First-principles data

HfO<sub>2</sub> [Pca2<sub>1</sub>], strontium–hydrogen defect pair (Sr<sub>Hf</sub>–H<sub>i</sub>), charge state -3, C1 symmetry by HSE06 at r2SCAN's lattice -> mean H–Hf distance (defect H to 2 Hf neighbours) 2.024 Å